DFT results

crystal  space group  theory  result
thallium silver thorium sulfide Tl<sub>2</sub>Ag<sub>2</sub>ThS<sub>4</sub>  C2/m, no. 12  r²SCAN+rVV10  quadrupole coupling size (Th) 1342 MHz; highest NQR line (Th) 382 MHz
lithium chromium uranium selenide LiCrUSe<sub>4</sub>  Imma, no. 74  r2SCAN meta-GGA  quadrupole coupling size (Cr) 4.95 MHz; highest NQR line (Cr) 2.50 MHz
lanthanum magnesium silver germanide LaMgAgGe<sub>2</sub>  I-4m2, no. 119  r2SCAN meta-GGA  quadrupole coupling size (Ge) 48.3 MHz; highest NQR line (Ge) 7.76 MHz
potassium sodium magnesium chloride K<sub>3</sub>NaMg<sub>2</sub>Cl<sub>8</sub>  P-3m1, no. 164  r²SCAN+rVV10  quadrupole coupling size (Mg) 6.13 MHz; highest NQR line (Mg) 1.84 MHz
rubidium sodium bismuth chloride RbNa<sub>2</sub>BiCl<sub>6</sub>  R3, no. 146  r²SCAN+rVV10  quadrupole coupling size (Bi) 41.9 MHz; highest NQR line (Bi) 6.98 MHz
barium bismuth cobalt oxide BaBiCoO<sub>4</sub>  P-1, no. 2  r²SCAN+U  quadrupole coupling size (Bi) 695 MHz; highest NQR line (Bi) 114 MHz; field gradient Vzz (Co) 11.7 ×10²¹ V/m²; field gradient's asymmetry (Co) 0.19; quadrupole coupling size (Co) 119 MHz; highest NQR line (Co) 25.4 MHz
C<sub>16</sub>H<sub>14</sub>CoN<sub>4</sub>O<sub>2</sub>S<sub>2</sub>  P-1, no. 2  r²SCAN+rVV10  quadrupole coupling size (O) 11.5 MHz; highest NQR line (O) 3.38 MHz; field gradient Vzz (S) 20.8 ×10²¹ V/m²; field gradient's asymmetry (S) 0.23; quadrupole coupling size (S) 34.9 MHz; highest NQR line (S) 17.6 MHz
La-Pt-Al compound La<sub>6</sub>Pt<sub>13</sub>Al<sub>4</sub>  Im-3m, no. 229  r2SCAN meta-GGA  quadrupole coupling size (Al) 14.9 MHz; highest NQR line (Al) 4.46 MHz
CaMnTi(PO<sub>4</sub>)<sub>3</sub>  Cc, no. 9  r²SCAN+U  quadrupole coupling size (Mn) 52.4 MHz; highest NQR line (Mn) 13.9 MHz; field gradient Vzz (Ti) -0.72 ×10²¹ V/m²; field gradient's asymmetry (Ti) 0.42; quadrupole coupling size (Ti) 4.30 MHz; highest NQR line (Ti) 0.905 MHz
barium magnesium nitride BaMg<sub>2</sub>N<sub>2</sub>  P-3m1, no. 164  r2SCAN meta-GGA  quadrupole coupling size (Mg) 3.21 MHz; highest NQR line (Mg) 0.964 MHz; field gradient Vzz (N) -0.23 ×10²¹ V/m²; field gradient's asymmetry (N) 0.00; quadrupole coupling size (N) 0.111 MHz; highest NQR line (N) 0.084 MHz
Sr(IO<sub>3</sub>)<sub>2</sub>·H<sub>2</sub>O  C2/c, no. 15  r2SCAN meta-GGA  quadrupole coupling size (H) 0.257 MHz; highest NQR line (H) 0.200 MHz; field gradient Vzz (I) -54.4 ×10²¹ V/m²; field gradient's asymmetry (I) 0.11; quadrupole coupling size (I) 904 MHz; highest NQR line (I) 271 MHz
Y3MgAu3In2  Amm2  r2SCAN meta-GGA  quadrupole coupling size (In) 149 MHz; highest NQR line (In) 24.8 MHz
CaGeTe<sub>2</sub>  Pm, no. 6  r²SCAN+rVV10  quadrupole coupling size (Ge) 5.34 MHz; highest NQR line (Ge) 0.853 MHz
hafnium zirconium nickel silicide HfZr<sub>2</sub>Ni<sub>4</sub>Si<sub>4</sub>  Immm, no. 71  r2SCAN meta-GGA  quadrupole coupling size (Zr) 17.4 MHz; highest NQR line (Zr) 4.69 MHz; field gradient Vzz (Ni) -1.70 ×10²¹ V/m²; field gradient's asymmetry (Ni) 0.88; quadrupole coupling size (Ni) 6.65 MHz; highest NQR line (Ni) 3.73 MHz
MgZrCdTl  Pmmm  r2SCAN meta-GGA  quadrupole coupling size (Zr) 5.28 MHz; highest NQR line (Zr) 1.48 MHz; field gradient Vzz (Cd) 10.7 ×10²¹ V/m²; field gradient's asymmetry (Cd) 0.83; field gradient Vzz (Tl) 36.1 ×10²¹ V/m²; field gradient's asymmetry (Tl) 0.37
strontium gallium titanium oxide SrGa<sub>2</sub>TiO<sub>6</sub>  C2/c, no. 15  r2SCAN meta-GGA  quadrupole coupling size (Ga) 4.67 MHz; highest NQR line (Ga) 2.44 MHz; field gradient Vzz (Ti) -7.44 ×10²¹ V/m²; field gradient's asymmetry (Ti) 0.54; quadrupole coupling size (Ti) 44.5 MHz; highest NQR line (Ti) 9.24 MHz
ZrTi5Nb2  Fmm2  r2SCAN meta-GGA  quadrupole coupling size (Nb) 46.6 MHz; highest NQR line (Nb) 7.75 MHz
Mg2Zn3Al  R-3m  r2SCAN meta-GGA  quadrupole coupling size (Zn) 2.75 MHz; highest NQR line (Zn) 0.810 MHz; field gradient Vzz (Al) -0.29 ×10²¹ V/m²; field gradient's asymmetry (Al) 0.00; quadrupole coupling size (Al) 1.03 MHz; highest NQR line (Al) 0.310 MHz
copper ruthenium fluoride CuRuF<sub>5</sub>  Imm2, no. 44  r2SCAN meta-GGA  quadrupole coupling size (Ru) 125 MHz; highest NQR line (Ru) 35.8 MHz
(S<sub>8</sub>)<sub>3</sub>(AsI<sub>3</sub>)  R3m, no. 160  r²SCAN+rVV10  quadrupole coupling size (I) 1442 MHz; highest NQR line (I) 433 MHz
V-Ni-Pd compound VNi<sub>2</sub>Pd  I4/mmm, no. 139  r2SCAN meta-GGA  quadrupole coupling size (Ni) 0.761 MHz; highest NQR line (Ni) 0.431 MHz; field gradient Vzz (Pd) -9.42 ×10²¹ V/m²; field gradient's asymmetry (Pd) 0.04; quadrupole coupling size (Pd) 150 MHz; highest NQR line (Pd) 45.1 MHz
Na2NiPdF8  Cmmm  r²SCAN+U  quadrupole coupling size (Ni) 57.9 MHz; highest NQR line (Ni) 29.0 MHz
La2ScRhPd2Sn3  Amm2  r2SCAN meta-GGA  quadrupole coupling size (Sc) 3.95 MHz; highest NQR line (Sc) 0.844 MHz; field gradient Vzz (Rh) -2.74 ×10²¹ V/m²; field gradient's asymmetry (Rh) 0.77; field gradient Vzz (Pd) 16.9 ×10²¹ V/m²; field gradient's asymmetry (Pd) 0.14
HgIn3Br3  R-3  r²SCAN+rVV10  quadrupole coupling size (Br) 98.4 MHz; highest NQR line (Br) 52.4 MHz